| compound | space group | system | theory | remark | result |
|---|---|---|---|---|---|
| the reaction Al(C2H5)2Cl* → Al(C2H5)Cl* + C2H5* on Al/Cu-terminated θ-CuAl2(101) | - | - | harmonic transition-state theory on r²SCAN+rVV10//rev-vdW-DF2 | the same calculation in rev-vdW-DF2 missed its lab check on barriers; the saddle is mainly another motion than the bond's breaking | log10 kf(200 °C) in s⁻¹ 7.0; log10 kf(300 °C) in s⁻¹ 7.9; log10 kf(400 °C) in s⁻¹ 8.5; log10 kb (s⁻¹ per site, unit coverages) at 300 °C 7.3; base-10 logarithm of the reactive sticking coefficient at 300 °C 0.0 |
| S/Mo(110) at a coverage of 1.2 atoms/nm² | - | recoil ejection of Mo from the surface, surface-normal outward recoil, Er = 7.748 eV, Mo with 10 Mo-Mo / 1 Mo-S bonds to the surface, 1.66 Å below the topmost atom, lateral cell 0.84 nm², 0 K, one trajectory | r²SCAN molecular dynamics | - | rise in potential energy 146.1 fs into the simulation 6.71 eV; rise in potential energy 192.81 fs into the simulation 6.89 eV; rise in potential energy 252.26 fs into the simulation 7.19 eV |
| bare cubic TaN(100), distorted | - | C atom (bonded to H and 2 C, and to Ta of the surface; C-C 1.39 to 1.52 Å, C-surface Ta 2.47 Å) of intact adsorbed Ru(EtCp)2, coverage 0.65 per nm² | r²SCAN+rVV10 | the thin slab distorts; the surface is metastable, as it has a lower form; a lower magnetic state wasn't used; partly dissociated, with a bond stretched by over 18%; a bond of the surface opens | bond distance R(C–H) 1.09 Å; vertical offset Δz from the highest non-H atom of the pre-adsorption surface 1.6 Å |
| an As vacancy near the interface of pseudomorphic In0.5Ga0.5P on GaAs(001) | - | 4.9 Å into the GaAs from interface 1, at a site bonded to 4 Ga | DFT-HSE06 | one site in one model; a metastable level; the defect moves or rebonds away from this site; not converged with the cell's size; this method missed its lab check | defect level above the GaAs VBM for a change of charge from -2 to -3 with atoms frozen in the initial-state geometry 0.99 eV; E(q = -3, geometry of q = -2) − E(q = -3, relaxed geometry) 0.28 eV; defect level above the GaAs VBM for a change of charge from -3 to -2 with atoms frozen in the initial-state geometry 0.57 eV; E(q = -2, geometry of q = -3) − E(q = -2, relaxed geometry) 0.15 eV; ΔQ (-2/-3) 3.4 amu^½ Å |
| amorphous In2O3 | - | O atom (bonded to 4 In; 3.58 Å from the defect) at interstitial H (charge +1; as a hydroxyl; nearest metals In at 2.6 Å, In at 2.7 Å, In at 2.7 Å, In at 2.9 Å and In at 2.9 Å) | DFT-r2SCAN | such values missed their lab check; a learned potential made the glass | nuclear quadrupole coupling constant C_Q of ¹⁷O 1.31 MHz; quadrupolar asymmetry parameter ηQ 0.83 |
| α-quartz SiO2 | - | carbon substitutional on silicon adjacent to a carbon substitutional on silicon (C_Si–C_Si), lowest formation energy configuration for each q | DFT-r2SCAN | depends on the cell's size; the pair may not be bound; not checked against measurements | (+1/0) level relative to the valence band maximum 1.84 eV; pressure derivative of the (+1/0) level position above the valence-band maximum -230 meV/GPa; rate of change with pressure of EC − ET for the (+1/0) level 323 meV/GPa |
| bare Rh(111) surface | - | ordered monolayer of the thiol C6H6S (R-SH → RS* + ½ H2, R = phenyl), packing density 4.6 molecules/nm², 2 per supercell | rev-vdW-DF2 | - | mean number of adsorbate–substrate bonds 3 per molecule; average adsorbate–substrate bond length d(S–Rh) 2.28 Å |
| AlN | - | germanium substitutional on aluminum adjacent to a vacant nitrogen site (Ge_Al–Va_N), charge -3, spin 1/2, about Cs symmetry, nucleus: Ge with 3 Al at 2.34 to 2.37 Å, part of the defect and with the most spin | DD-PBE0 on HSE06 geometries | - | germanium-73 quadrupole coupling constant (QCC) -107 MHz; atomic spin population (Voronoi partitioning) 0.382 electrons |
| wurtzite AlN with Si on 6.25% of the cation sites and compensating vacancies on 2.08% of the cation sites | - | (0001) film at -1% biaxial strain, one quasi-random Al44Si3N48 cell, uniform polarization reversal through the layered hexagonal structure | DFT-r2SCAN | not checked against measurements | switching barrier Eb 484.1 meV per formula unit; total energy change on polarization reversal with the dopant configuration frozen -0.3 meV per formula unit; ferroelectric polarization Ps along c, half of the total reversal 2P_s 141.1 μC/cm² |
| reaction Co(iPr-dad)2(g) + 2 SiH3CH3(g) → CoSi2(s) + 2 CH3CCH(g) + 4 C2H4(g) + 4 HCN(g) + 8 H2(g) | - | iPr-dad: 1,4-diisopropyl-1,4-diazabutadiene | r²SCAN+rVV10//rev-vdW-DF2 | this method missed its lab check, putting depositions too far uphill | electronic reaction energy ΔEr 15.43 eV; reaction Gibbs energy at 200 °C with all gaseous species at partial pressures of 1 bar 3.09 eV; reaction Gibbs energy at 300 °C with all gaseous species at partial pressures of 1 bar 0.92 eV; reaction Gibbs energy at 400 °C with all gaseous species at partial pressures of 1 bar -1.25 eV |
| gas-phase reaction CoCp(CO)2 + Si(OH)(OSiH3)3 → Co(OH)(CO)2 + Si(OSiH3)3(cyclo[CHCHCHCHCH]) | - | second reactant: a molecular model of a lone silanol; surface modeled: silica | transition-state theory with Eckart tunneling on ωB97M-V//ωB97X-D3(BJ) | not checked against measurements; another of the model's groups binds in the highest saddle, which may lie too low; needs a change of spin, so may be far slower; another path, which needs no crossing of spins, may set the rate | log_10(reactive collisions/total collisions) at 100 °C for the triplet path in the high-P limit -28.7; log_10(reactive collisions/total collisions) at 200 °C for the triplet path in the high-P limit -23.3; log_10(reactive collisions/total collisions) at 300 °C for the triplet path in the high-P limit -20.4; log_10(reactive collisions/total collisions) at 400 °C for the triplet path in the high-P limit -18.4 |
| MoC | #187 | vacancy-assisted germanium migration, Mo sublattice, paired with V_Mo, rich limits at the elemental references or the onset of spontaneous vacancy formation, other compounds not considered | DFT-r2SCAN | this method missed its lab check; diffusion in real samples may be far faster | diffusion activation energy at the equilibrium vacancy concentration under Mo-rich conditions 7.97 eV; diffusion activation energy at the equilibrium vacancy concentration under C-rich conditions 7.55 eV |
| α-quartz GeO2 | #152 | aluminum substitutional on germanium adjacent to a silicon substitutional on germanium (Al_Ge–Si_Ge), charge +1, spin 1, about C1 symmetry, nucleus: O with 1 Al at 1.84 Å and 1 Ge at 1.86 Å, with the most spin | PBEsol on HSE06 geometries | - | ¹⁷O A_iso -9.95 MHz; uniaxial hyperfine constant b of the oxygen-17 nucleus (A∥ = a + 2b) -42.1 MHz; ¹⁷O quadrupolar coupling constant CQ -7.08 MHz; atomic spin population (Voronoi partitioning) 0.579 electrons |
| interstitial S in the subsurface region of the Ni-terminated δ-Ni2Si (100) surface | - | axes b < a < c, 1.9 S atoms/nm², most stable site up to 2.15 Å deep | rev-vdW-DF2 | this method missed its lab check on pure metals; a host atom moved far off its site | relative energy vs. surface S 2.44 eV |
| H-terminated Si(100)-(2×1) (initially one H per dimer atom) with 1.7 H atoms per nm² replaced by I | - | recoil ejection of I from the surface, outward normal impulse on an outermost iodine atom bound to 1 surface silicon atom, recoil energy 4.348 eV, one trajectory in a 1.18 nm² simulation cell at 0 K | r²SCAN molecular dynamics | - | maximum attractive force on the departing I atom 1.96 eV/Å; height gained by the iodine atom at the force maximum 0.91 Å; trajectory angle to the surface normal upon detachment of the iodine 21 degrees; kinetic energy of the outgoing iodine atom transverse to the surface normal as it comes free 0.09 eV; slab kinetic energy as the I atom clears the surface 0.47 eV; largest substrate-atom displacement u_max at the instant the emitted I gets clear 0.29 Å |
| bare monoclinic HfO2(001) | - | surface Hf atom (bonded to 6 O, and to C of the adsorbate; 0.8 Å below the adsorbate-free surface's top heavy atom) beside reacted AlEt3 (split into C4H10Al (on Hf and O) and C2H5 (on Hf)), coverage 0.95 per nm² | HSE06 ΔSCF on r²SCAN+rVV10 geometries | its lab check passed, but had no case like this; the surface is metastable, as it has a lower form; other products may be lower; less sure for a transition metal in a compound | Hf 4f7/2 chemical shift referenced to the substrate's own Hf 4f7/2 line 0.04 eV |
| ZnInGaO4 | #160 | cobalt substitutional on indium (Co_In), ordered cell, defect charge +1, 1 unpaired e⁻, free-carrier scattering omitted, nd = 1e20 cm⁻³, isotropic average | PBEsol (partly with r²SCAN force constants) + T-matrix and Boltzmann transport | the same calculation in r2SCAN missed its lab check on dopants that give free carriers; the defect's scattering is probably a little low; leaves out scattering by the defect's spin or reorientation; the change in the bonds probably reaches beyond the atoms calculated; the real, disordered material conducts heat much less well; sensitive to a small gap between the defect's levels | lattice thermal conductivity κL at 200 K 32.5 W/mK; lattice thermal conductivity κL at 400 K 14.4 W/mK; lattice thermal conductivity κL at 600 K 9.34 W/mK |
| amorphous In-Zn oxide (In:Zn = 1:1) | - | O atom (bonded to 2 In and 3 Zn; to 2 In and 2 Zn without the defect; 2.80 Å from the defect) at an O vacancy holding two H (charge 0; as two H on metals; the missing O was bonded to 2 In and 2 Zn; nearest metals Zn at 2.0 Å, In at 2.1 Å, Zn at 2.5 Å, In at 2.7 Å and In at 3.4 Å) | HSE06 on r²SCAN geometries | such values missed their lab check; a learned potential made the glass; the structure isn't a minimum in HSE06 | nuclear quadrupole coupling constant C_Q of ¹⁷O 1.69 MHz |
| amorphous In-Ga-Zn oxide (In:Ga:Zn = 3:2:1) | - | O atom (bonded to 2 In, 1 Ga and 1 Zn at 1.83 to 2.37 Å), defect-free, quenched sample 8 | LAK on r²SCAN geometries | such values missed their lab check; a learned potential made the glass | nuclear quadrupole coupling constant C_Q of ¹⁷O 3.38 MHz |
| CH3CH2O(a) → CH3CHO(a) + H(a) on the Ni(111) facet | - | - | r²SCAN+rVV10//rev-vdW-DF2 | not checked against measurements | reaction energy for separately adsorbed reactants and products 0.37 eV |
| amorphous InGaZnO_x (In/Ga/Zn molar ratio 1/2/1) | - | In atom (bonded to 6 O; 3.88 Å from the defect) at an O vacancy holding one H (charge +1; as H on metal; the missing O was bonded to 1 In and 2 Ga; nearest metals Ga at 1.7 Å, In at 2.7 Å, Ga at 2.9 Å, Ga at 3.0 Å and Zn at 3.1 Å) | DFT-r2SCAN | not checked against measurements; a learned potential made the glass; without the cell's charged background, about 0.2 eV higher per unit of positive charge; with the core hole its sign may differ | In 1s binding energy shift in the initial-state approximation, relative to the In mean in the pristine film -0.51 eV; In 1s BE shift (initial state only, same atom, defective minus pristine) 0.15 eV |
| Ge | - | substitutional aluminum adjacent to substitutional carbon (Al_Ge–C_Ge), at the measured lattice, charge -1, C3v symmetry, atom: the defect's C, with 1 Al and 3 Ge as neighbours | DFT-r2SCAN | - | highest local vibrational mode (LVM) frequency with only this atom allowed to move 545 cm^-1; Einstein wavenumber along the intermediate principal axis (all other atoms fixed) 495 cm^-1; Einstein-oscillator wavenumber ν̃_E for one atom vibrating along its axis of smallest force constant in an otherwise rigid lattice 494 cm^-1 |
| bare Pt(111) | - | ordered monolayer of the phosphonic acid C12H24F3O3P (R-PO(OH)2 → RPO3H* + ½ H2, R = 12,12,12-trifluorododecyl), 5 molecules per nm², 1 per cell | r²SCAN+rVV10 on rev-vdW-DF2 geometries | this kind of calculation missed its lab check; such changes were mostly too negative; includes a rearrangement of the surface | overlayer-induced change in work function ΔW -0.39 eV |
| C-type La2O3 | - | gold interstitial (Au_i) | DD-RSH-CAM | a lower state may be missing; spin-orbit coupling matters here, and is left out; the carriers may be the host's own; less sure for a partly filled d or f shell; r2SCAN misplaces the host's 4f levels; the host's gap may be too wide; this method missed its lab check | (+3/+1) level relative to the valence band maximum 2.07 eV; (+3/+1) level's depth below the conduction band minimum 4.15 eV |